crystal & space group & case & method & shortest bond length of Nb at the dislocation core in the +1 charge state [Å] & net atomic charge of Nb at the dislocation core from Löwdin population analysis, charge state +1 [e] & distance from the dislocation core center to the most stable site, q = +1 [Å] & excess Voronoi volume of its most stable site in the clean dislocation core, for charge state +1 [%] \\
\hline
silicon carbide & F-43m & Nb_Si substitutional defect at a 90° Shockley partial with Si core, Burgers vector 1/6⟨112⟩, line along ⟨110⟩, glide plane (111), core structure: glide set, with the double-period reconstruction, one defect per 12.3 Å of line & DFT (r2SCAN) & 2.03 & 1.22 & 1.9 & 9.2 \\